First-principles data

* ZnPt(NH3)4(C2O4)2·4H2O (Immm, No. 71): r2SCAN+rVV10 n(N 2p) per atom summed over filled states 4.3, VBM-referenced center of mass of the occupied N 2p partial DOS -6.02 eV, n(H 1s) per atom summed over filled states 0.4, VBM-referenced center of mass of the occupied H 1s partial DOS -7.31 eV, n(Zn 3d) per atom summed over filled states 10, VBM-referenced center of mass of the occupied Zn 3d partial DOS -4.03 eV
* Li2YBiTe4 (P2/m, No. 10): r2SCAN+rVV10 minimum Li–Te interatomic distance 3.01 angstrom, minimum Y–Te interatomic distance 3.08 angstrom, minimum Bi–Te interatomic distance 3.12 angstrom
* KAgBeBr4 (P21/m): r2SCAN+rVV10 ⟨V_Bader⟩(K) 21.8 Å3, ⟨V_Bader⟩(Ag) 20.6 Å3, ⟨V_Bader⟩(Be) 2.1 Å3, ⟨V_Bader⟩(Br) 36.0 Å3
* PtAuZn6 (C2/m): r²SCAN density of states at the Fermi energy 0.24 per eV per atom
* Ba4Nb25O40 (P2/m): r²SCAN average Ba Bader charge 1.63 e, average Nb Bader charge 1.78 e, average O Bader charge -1.28 e
* CsBiMgTe3 (P21/m, No. 11): r2SCAN+rVV10 energy separation ΔE to the next valence band 0.12 eV
* Sr2RhPd3Sb4 (P-4m2, No. 115): r²SCAN plasma frequency ω_p 3.95 eV, root-mean-square Fermi velocity 5.23 ×10⁵ m/s, ρ_0λ product 17.7 ×10⁻¹⁶ Ω m², lowest free-carrier plasma energy 1.56 eV, maximum plasma frequency 4.71 eV, ρλ along the most favorable axis 12.6 ×10⁻¹⁶ Ω m²
* La12ScAl3 (P4/mmm, No. 123): r²SCAN ρλ figure of merit along the worst transport axis 21.2 ×10⁻¹⁶ Ω m²
* Zr2Ti2GaC3 (P63/mmc): r²SCAN imaginary dielectric function ε_2 (interband only) at 3 eV 12, imaginary dielectric function ε_2 (interband only) at 5 eV 11
* RbTaB2O6 (Pmn21, No. 31): r²SCAN energy separation ΔE to the next valence band 0.00 eV
* V5MnRu4 (P4/mmm): r²SCAN imaginary dielectric function ε_2 (interband only) at 3 eV 31, imaginary dielectric function ε_2 (interband only) at 5 eV 12
* Mg2Ir3Si (R-3m): r²SCAN density of states at the Fermi energy 0.74 per eV per atom
* LaZnSbO (R-3m, No. 166): r2SCAN + spin-orbit coupling VB spin splitting 0.00 meV, valence-band spin-splitting coefficient α 0.00 eV Å, conduction-electron spin splitting 0.00 meV, conduction band spin splitting parameter α_c 0.00 eV Å
* BaTiIrO6 (P312, No. 149): r²SCAN effective mass of electrons 4.20 m₀
* KPuF4 (P4/mmm, No. 123): r2SCAN+U calculated band gap 2.0 eV
* Ca2Rh4ZnGa3 (P-4m2, No. 115): r²SCAN lightness in the CIE L*a*b* color space 81, redness (a*) 1, yellowness (b*) 4, C*_ab 4
* Ca3Mg2Ag (P4/mmm, No. 123): r²SCAN compression modulus 30 GPa
* lanthanum(III) formate (La(HCO2)3) (R3m, No. 160): r²SCAN effective mass of electrons in the (001) plane 2.5 m₀, electron effective mass m_e* along the c direction 2.6 m₀
* AcOsAl4Si2 (P4/mmm, No. 123): r²SCAN total DOS at the Fermi energy calculated with SOC 0.33 per eV per atom
* Sr2RhH7 (C2/c, No. 15): r2SCAN + spin-orbit coupling VB spin splitting 0.00 meV, valence-band spin-splitting coefficient α 0.00 eV Å, conduction-electron spin splitting 0.00 meV, conduction band spin splitting parameter α_c 0.00 eV Å
* VRuB3 (Cmcm, No. 63): r²SCAN B–B nearest-neighbor distance 1.71 angstrom, minimum Ru–B interatomic distance 2.16 angstrom, minimum V–B interatomic distance 2.33 angstrom
* Y7Ta3O18 (P-1, No. 2): r2SCAN + spin-orbit coupling r²SCAN energy gap with spin-orbit interaction 3.43 eV
* Cs2NbI4Cl2 (I4/mmm): r2SCAN+rVV10 n(Cs 5p) per atom summed over filled states 6.0, VBM-referenced center of mass of the occupied Cs 5p partial DOS -8.03 eV, n(Nb 4d) per atom summed over filled states 3.7, n(I 5p) per atom summed over filled states 5.4, VBM-referenced center of mass of the occupied I 5p partial DOS -2.08 eV, n(Cl 3p) per atom summed over filled states 5.4
* YSc5Au6 (Immm, No. 71): r²SCAN density of states at the Fermi energy 0.63 per eV per atom